| Formula | Space group | System | Functional | Result |
|---|---|---|---|---|
| cubic Sn6SiO8 | F-43m | point defect Fe_Si, 1/4 substitution | r²SCAN | maximum site-projected spin moment 3.815 μB |
| Y3RhZn2 | P4/mmm | Pt substituting for Rh, 1 in 4 | GGA-PBEsol | density of states within about 0.4 eV of the Fermi energy 0.694 states/eV per atom |
| cubic Sr4Sb3 | I-43d | point defect Va_Sb×, 28-atom host supercell | r²SCAN | density of states within about 0.4 eV of the Fermi energy 0.448 states/eV per atom |
| orthorhombic Ti3Ge | Cmcm | - | PET-MAD-S 1.6 (machine-learned potential) | cell volume per atom 16.0 Å3/atom |